First-principles data

Fe₄Si₃Ge (Im-3m, #229) was studied in rMS-RPBEl, where its energy of mixing from FeSi and FeGe in the Pm-3m structure equals 31.38 meV/atom.